Simulation summary

compound & symmetry & case & theory & remark & result \\
\hline
CsMnAs & P4/nmm & - & r2SCAN+rVV10 & - & nearest neighbours (Mn–As) 2.60 Å; nearest neighbours (Cs–As) 3.54 Å \\
IrSbAs & P2$_{1}$/c & tellurium replacing arsenic, optimal growth conditions for forming the defect & r2SCAN with HSE06 band edges & - & formation energy with Fermi level in mid gap 0.72 eV \\
antiferrodistortive TiSrO$_{3}$ & - & nitrogen replacing oxygen, 4a site at (0, 0, 0.25) & r2SCAN with HSE06 band edges & By its imaginary polar vibration the perfect crystal would distort at 0 K, and these numbers are for the undistorted form & emission width at 300 K (electron capture at charge 0) 0.66 eV \\
(Fe$_{0.375}$Ga$_{0.625}$)$_{2}$O$_{3}$ & R$\bar{3}$c & chemically disordered alloy & r2SCAN+U & - & mean sizes of spin moments in atomic spheres (Fe) 3.93 μB; mean sizes of spin moments in atomic spheres (O) 0.08 μB \\